Simulation summary

When SrInAl (C2/m) is calculated with r2SCAN, the average Sr Bader charge is 1.30 e, the average In Bader charge is -1.03 e and the average Al Bader charge is -0.27 e. When monoclinic KTl₃Br₆ (P2₁/c, No. 14) is calculated with r2SCAN+rVV10, the average K Bader charge is 0.84 e, the average Tl Bader charge is 0.86 e and the average Br Bader charge is -0.57 e.